Computed values

At the optB88-vdW//rev-vdW-DF2 level, CF2* dissociation to CF* + F* at the (211) surface of rhodium (remark: not checked against measurements) shows a surface reaction energy ΔE, each adsorbate in its own cell of -0.85 eV.

According to RPBE//rev-vdW-DF2, SiI2CH3* → SiICH3* + I* on the Si-terminated tetragonal WSi2(112) surface (remark: not checked against measurements) has a surface reaction energy ΔE, each adsorbate in its own cell of -0.37 eV.

According to optB88-vdW//r2SCAN+rVV10, the reaction tBuCOOH → O2CtBu* + H* (by O-H scission; tBuCOOH = pivalic acid) on a-Al2O3 slab with 7.2 surface OH per nm² (simulation cell cross-section 1.11 nm²) (remark: not checked against measurements; one patch of a glass that a learned potential made; the slab has a lower form) has a ΔE_rxn (separated reactants → adsorbed products, surface annealed) of -1.67 eV.

According to rev-vdW-DF2//r2SCAN+rVV10, the reaction O-H* + HfCp(OMe)3 → O-Hf(C5H5)(OMe)2* + MeOH (with further changes of bonds; HfCp(OMe)3 = (cyclopentadienyl)trimethoxohafnium) on TiN(111), with a full layer of O in the places of the next N, and H on one O in three (0.93 nm² cell) (remark: not checked against measurements; other bonds change too) has a ΔEr for non-interacting reactants going to non-interacting products of -1.22 eV and a product desorption energy of 0.16 eV.

At the RPBE//rev-vdW-DF2 level, the reaction Ru(CH2CHCH2)* + O* → Ru* + CH2CHCH2O* on Ru(0001) (remark: this method puts whole depositions too far uphill) shows a surface reaction energy ΔE, each adsorbate in its own cell of 1.36 eV.

At the RPBE//r2SCAN+rVV10 level, the etch step (*Ge)GeBr3 → *GeBr + GeBr2(g) (GeBr2 leaving; once the site has reacted with 2 Br2) on (100) germanium with a 2×1 dimer reconstruction and every dimer atom singly Br-terminated (supercell cross-section 1.28 nm²) (remark: not checked against measurements; includes the strain of a crowded layer; may include the relief of strain in an etched pit; other bonds change too) shows a reaction energy (to the adsorbed products, before desorption) of -1.60 eV.

At the RPBE//rev-vdW-DF2 level, the reaction acac* + NH3* → Hacac* + NH2* on Mo(110) (Hacac: acetylacetone (enol), acac: acetylacetonate) (remark: not checked against measurements) shows a surface reaction energy ΔE, each adsorbate in its own cell of 0.61 eV.

At the optB88-vdW//rev-vdW-DF2 level, the MoSi2(110) surface step CH2CHC(a) → CHCHC(a) + H(a) (tetragonal phase, Mo/Si-terminated) (remark: not checked against measurements) shows a surface reaction energy ΔE, each adsorbate in its own cell of 0.09 eV.

According to RPBE//rev-vdW-DF2, HCHO* dissociation to CH2* + O* at the (111) surface of nickel (remark: not checked against measurements) has a surface reaction energy ΔE, each adsorbate in its own cell of -0.39 eV.

According to HSE06-D3(BJ)//r2SCAN+rVV10, the reaction N-H* + MoO2Cl2 → N-MoO2Cl* + HCl at a full inhibitor layer of benzoic acid (bound by PhCOOH + NH2* → C7H5O2* + NH3; 4.3 per nm²), less one molecule per cell, on amorphous Si3N4 surface with 4.3 NH2 nm⁻² and 4.3 NH nm⁻² (simulation cell cross-section 1.16 nm²) (remark: not checked against measurements; its edge-sharing tetrahedra may be unusually reactive; one patch of a glass that a learned potential made; the slab has a lower form) has a reaction energy to the adsorbed products, relative to the separated reactants of 0.08 eV and a ΔEr for non-interacting reactants going to non-interacting products of -0.06 eV.

According to r2SCAN+rVV10//rev-vdW-DF2, fluorine loss from adsorbed SiF2I (SiF2I* → SiFI* + F*) on the Si/Ti-terminated C54-TiSi2(131) slab with bulk axes a < b < c (remark: not checked against measurements) has a surface reaction energy ΔE, each adsorbate in its own cell of -0.67 eV.

At the rev-vdW-DF2 level, CH3NC(CH3)NC* → CH3CNCH3* + CN* on Al/Rh-terminated RhAl(110) (remark: not checked against measurements) shows a surface reaction energy ΔE, each adsorbate in its own cell of -0.07 eV.

According to r2SCAN+rVV10//rev-vdW-DF2, the reaction of adsorbed AlH(CH3)2Br with adsorbed TiBr3 to give adsorbed Al(CH3)2Br and adsorbed TiHBr3 on Al-terminated γ-TiAl(110) (remark: this method puts whole depositions too far uphill; a bond is so stretched that an adsorbate may be little more than its pieces; the energy of spin polarization is rev-vdW-DF2's; the slab's lower magnetic state isn't used) has a surface reaction energy ΔE, each adsorbate in its own cell of -0.41 eV.

According to optB88-vdW//rev-vdW-DF2, the reaction NHNH* → NHN* + H* on Ir(111) (remark: not checked against measurements) has a surface reaction energy ΔE, each adsorbate in its own cell of -0.09 eV.

According to r2SCAN+rVV10//rev-vdW-DF2, the elementary step AlCl2F* + * → AlClF* + Cl* on Al3Ta(110) with Al termination (remark: this method puts whole depositions too far uphill) has a surface reaction energy ΔE, each adsorbate in its own cell of 0.66 eV.

At the rev-vdW-DF2 level, the reaction CH3N* → CH2N* + H* on Ni/Si-terminated NiSi(111) (remark: not checked against measurements) shows a surface reaction energy ΔE, each adsorbate in its own cell of -0.19 eV.